Computed values

ScAsO4 (space group Cmcm)
functional: DFT (r2SCAN)
density: 3.966 g/cm³
mean distance to the nearest neighbour: 1.750 Å
lattice constant a: 5.552 Å
lattice constant b: 8.274 Å
lattice constant c: 6.704 Å
mean distance from As to its 4 nearest neighbours: 1.697 Å